a single Zr adatom on bare GaN(10-10)
functional: rev-vdW-DF2
remark: the same calculation in r2SCAN+rVV10 missed its lab check on barriers; the adatom is metastable, as it's lower once it enters or rearranges the surface; assumes that the spin changes freely along the path
minimum activation energy for surface diffusion by hopping: 1.619 eV
activation energy for adatom hopping in the second easiest direction: 3.960 eV

individual B atom on the (100) surface of W
functional: RPBE
remark: the same calculation in r2SCAN+rVV10 missed its lab check on barriers
minimum activation energy for surface diffusion by hopping: 2.024 eV
activation energy for adatom hopping in the second easiest direction: 2.048 eV

a single Zr adatom on Al(111)
functional: PBEsol
remark: the same calculation in r2SCAN+rVV10 missed its lab check on barriers
minimum activation energy for surface diffusion by hopping: 0.140 eV

isolated Au adatom on clean m-ZrO2(-111)
functional: rev-vdW-DF2
remark: the same calculation in r2SCAN+rVV10 missed its lab check on barriers
minimum activation energy for surface diffusion by hopping: 0.302 eV
activation energy for adatom hopping in the second easiest direction: 0.427 eV